1. CaNiGa2 (space group Cmcm), (001) surface, 17.2 Å film: r2SCAN+rVV10 workfunction 4.23 eV
2. Ba$_{2}$Rh (space group P4$_{2}$/mnm), (001) slab, 11.4 Å thick film: DFT (r2SCAN) surface formation energy 0.51 J m-2
3. Y₄N₂STeSe (space group Cm, no. 8): PET-OMat-S+D3(BJ) (machine-learned potential) formation energy -1.91 eV per atom
4. Al$_{2}$B$_{4}$N$_{5}$As (space group R3), zinc at the aluminum position (site 2 of 2), on 1 of 8 sublattice sites: DD-PBE0 theoretical max. energy gap near E$_{F}$ 3.327 eV, theoretical energy gap between occupied and unoccupied states 1.157 eV, M$_{tot}$ per cell 1 Bohr magnetons, maximum atom-resolved spin moment 0.155 Bohr magnetons
5. Hg$_{3}$ZnSe$_{4}$ (space group I-42m), (100) slab, 15.0 Å thick film: N12-SX IP 6.42 eV
6. AlGa (space group R-3m), neutral aluminum-site vacancy, 32-atom supercell under -1.5% (0001) biaxial strain ({111} of the parent cubic lattice): HISS (remark: doubtful) density of electronic states g(E) within roughly 0.4 eV on either side of the Fermi level 0.277 states/eV per atom
7. AuInBi (space group P6$_{3}$mc), (10-10) slab, 7.8 Å thick film: HSE12s (remark: doubtful: it includes the strain energy of another functional's geometry) surface formation energy 0.36 J m-2
8. D03 Mn$_{3}$Si, tin at the silicon position, on 1 of 8 sublattice sites: DFT-PBEsol (remark: doubtful) density of electronic states g(E) within roughly 0.4 eV on either side of the Fermi level 0.941 states/eV per atom, spin polarisation in the vicinity of the Fermi level 67.10 %, M$_{tot}$ per cell 8.442 Bohr magnetons, maximum atom-resolved spin moment 2.373 Bohr magnetons
9. BaSrMgIn (space group F-43m), (110) slab, 5.8 Å thick film: r2SCAN+D3(BJ) surface formation energy 0.54 J m-2
10. Ir$_{7}$NiSn$_{2}$Ge$_{2}$ (space group Cm): DFT (r2SCAN) mean interatomic distance between germanium and its 9 nearest neighbouring atoms 2.637 angstrom, mean interatomic distance between tin and its 9 nearest neighbouring atoms 2.734 angstrom
11. Y$_{2}$CrMoCSi$_{2}$ (space group Cm), vanadium at the chromium position, on 1 of 4 sublattice sites: DFT (r2SCAN) density of electronic states g(E) within roughly 0.4 eV on either side of the Fermi level 0.367 states/eV per atom
12. D019 Ti$_{3}$Sn, tantalum at the tin position, on 1 of 6 sublattice sites: r2SCAN+SOC energy of substitution 1.72 eV
13. Gd3Pd3Cd2Sn (space group Amm2): PET-OMat-S (machine-learned potential) formation energy -0.77 eV per atom
14. 4H-Ge, substitutional iridium (site 2 of 2), on 1 of 32 sublattice sites: r2SCAN+D3(BJ)-ATM (remark: doubtful: it includes the strain energy of another functional's geometry) energy of substitution 0.92 eV
15. Ni$_{2}$SnTe$_{2}$ (space group P6$_{3}$/mmc), 2D form, N = 3 layers: r2SCAN+D3(BJ) mean nearest-neighbour distance 2.545 angstrom, vertical distance between the top and bottom atoms 21.14 angstrom, average interlayer spacing 7.981 angstrom
16. Fe$_{3}$Co$_{3}$Pt$_{2}$Ni$_{2}$ (space group P4mm): DFT-PBEsol density of electronic states g(E) within roughly 0.4 eV on either side of the Fermi level 1.024 states/eV per atom, spin polarisation in the vicinity of the Fermi level -48.46 %, maximum atom-resolved spin moment 2.792 Bohr magnetons